DFT results

| Compound | Symmetry | System | Method | Average volume per atom [Å3/atom] |
|---|---|---|---|---|
| TiCuAu | P6/mmm | 2 + 2 superlattice | PBEsol | 14.9 |